First-principles data

| crystal | symmetry | method | theoretical band gap [eV] |
|---|---|---|---|
| WTaSi₂ | Pmc2₁ | LAK | 0.0 |